Compound	Method	Result
F-43m ZnS(111)A/P-6m2 GaSe(0001) interface	r2SCAN+rVV10 with HSE06 band edges	valence-band edge of ZnS above that of GaSe 0.105 eV; conduction-band edge of ZnS above that of GaSe 1.73 eV
P3121 BeF2(10-10)/P41212 SiO2(100) interface	r2SCAN+rVV10 with HSE06 band edges	valence-band edge of BeF2 above that of SiO2 -2.00 eV; conduction-band edge of BeF2 above that of SiO2 1.51 eV